DFT results

PBE+D3(BJ) gives Al2NP [P-6m2] an electron effective mass of 0.13 m_e.

vdW-DF-cx predicts that IrRh [P4/mmm] ((001)-plane biaxial strain: -2.25%, cell clamped out of plane) has a density of states within about 0.2 eV of the Fermi level of 1.030 states/eV per atom, a mean Fermi velocity of 6.524 10⁵ m/s, an energy relative to the unstrained cell of 38.66 meV/atom and a mean in-plane stress, positive in tension of -20.91 GPa.

PBE predicts that ordered ZnTe0.5Se0.5 [P-4m2] ((100)-plane biaxial strain: +1%) (remark: doubtful) has a static dielectric constant of 12.1.

HSE06@PBE predicts that In2GaAlO6 [P-6m2] (under 6 GPa pressure) has a computed smallest direct gap of 3.745 eV.

SCAN predicts that AsSbSeTe2 [Imm2] (remark: doubtful: it includes the strain energy of another functional's geometry) has a formation energy of 0.09 eV/atom.

PBE0@PBE predicts that ordered Ge1.5Si1.5N4 [C2] has a computed band gap of 5.19 eV.

PBEsol gives Pt3Ge2 [Cmcm] (-2.4% [010] uniaxial strain) a density of states within about 0.2 eV of the Fermi level of 0.399 states/eV per atom, an energy relative to the unstrained cell of 4.210 meV/atom and a uniaxial stress, positive in tension of -3.277 GPa.

WC predicts that a two-dimensional crystal of TiSe2 has a work function of 5.42 eV.

LDA gives Cs2ClI [R-3m] a bulk modulus of 16 GPa.

GFN1-xTB (tight binding) predicts that ordered Si0.5Sn0.5 [Fm-3m] has an energy relative to the P3m1 structure of -141.2 meV/atom.

PBE predicts that a sheet of GeS2 (+1.6% biaxial strain in its plane) (remark: without LO-TO splitting) has a highest zone-center phonon of 443 cm-1.

r²SCAN gives TiTa2NbN4 [R3m] (under 2 GPa pressure) a change in volume of -0.586 %.